formula & space group & method & per-atom electron population of the occupied Fe(3d) states & barycentre of the filled part of the Fe 3d band referenced to the valence band edge E$_{v}$ [eV] & per-atom electron population of the occupied H(1s) states & barycentre of the filled part of the H 1s band referenced to the valence band edge E$_{v}$ [eV] & per-atom electron population of the occupied P(3p) states & barycentre of the filled part of the P 3p band referenced to the valence band edge E$_{v}$ [eV] \\
\hline
FeHPO$_{4}$ & No. 62 & r2SCAN+U & 6.2 & -3.07 & 0.4 & -8.86 & 1.1 & -6.61 \\